We ran HSE06 on r2SCAN geometries on a Zn atom (bonded to 5 O; 3.81 Å from the defect) at an O vacancy holding one H (charge +1; as H on metal; the missing O was bonded to 2 In and 2 Ga; nearest metals Ga at 1.8 Å, In at 2.1 Å, Ga at 2.3 Å, In at 2.5 Å and In at 3.6 Å) in amorphous InGaZnO4 generated with a cooling rate of 270 K/ps (remark: such values missed their lab check; a learned potential made the glass) and found that its ⁶⁷Zn quadrupole coupling C_Q (eQV_zz/h) is -10.5 MHz.